Simulation summary

[r2SCAN+SOC] Sr2SnO4 (#138), hole carriers (remark: The holes are so heavy that they may hop rather than move in bands, which the calculation assumes): peak thermoelectric power factor per relaxation time at 300 K = 12 ×10¹⁰ W/(m K² s), peak thermoelectric power factor per relaxation time at 600 K = 14 ×10¹⁰ W/(m K² s), peak thermoelectric power factor per relaxation time at 900 K = 15 ×10¹⁰ W/(m K² s)